Simulation summary

We ran DD-PBE0 on HSE06 geometries on interstitial O in α-Al2O3 (charge +2, spin 1, about C1 symmetry, nucleus: Al with 6 O at 1.77 to 1.94 Å, 1.87 Å from the atom with the most spin) (remark: a lower, rearranged state exists; the ground state is unsure; the isotropic part lacks core polarization) and found that its ²⁷Al isotropic hyperfine coupling constant is -11.1 MHz and its b(²⁷Al) = (A∥ − A_iso)/2 is 1.46 MHz.